Calculated properties

rock-salt tin antimonide (Fm-3m) by PET-OMat-S (machine-learned potential) -> bulk modulus B 48 GPa
VWC (Pmn21), -1.6% uniaxial strain along [100] by PBE -> cell length a 2.912 Å, b 5.186 Å, c lattice constant 4.643 Å, density ρ 11.69 g/cc, avg. NN distance r_NN 2.037 Å, minimum first-shell distance around V 2.003 Å